First-principles data

Compound, Space group, Case, Functional, Remark, Result, expt.
NbAl2, "Cmmm, No. 65", -, DFT-r2SCAN, without LO-TO splitting, highest Γ-point phonon frequency 385 cm-1, -
In3AlAs4, "P3m1, No. 156", +1.5% equibiaxial strain in (0001), DFT-HSE06, -, volume 27.6 A^3/atom, -
Sr2HfTe4, "Pbam, No. 55", -, DFT-PBEsol, -, directionally averaged lattice thermal conductivity κL at 300 K 1.042 W m-1 K-1; directionally averaged lattice thermal conductivity at 300 K without isotope scattering 1.046 W m-1 K-1, -
Zr4In2BC, P-3m1, -, DFT-r2SCAN, -, "ρab (phonon-limited, 300 K) 20.59 μΩ-cm; 300 K lattice-scattering resistivity along c 241.9 μΩ-cm; electron-phonon mass enhancement parameter λ 0.454; mean free path of electrons at 300 K 5.850 nm", -
magnesium polonide, "F-43m, No. 216", -, DFT-r2SCAN, -, a 6.657 Å; crystal density 5.253 g/cm³; average nearest-neighbor distance 2.882 Å, "MgPo (NiAs type, P63/mmc): density = 6.7 g/cm³ (calculated from lattice parameters)"
Ag4SnBi, "F-43m, No. 216", -, DFT-HSE06, -, lowest optical-branch frequency at the BZ center (negative for an imaginary mode) 14.43 cm-1, -
SrRh2Sn2, "Fmmm, No. 69", -, DFT-HSE06, -, calculated band gap 0.00 eV, -
K2MgC2O6, R-3m, -, GW (G0W0@PBEsol), -, calculated minimum direct band gap 7.354 eV, -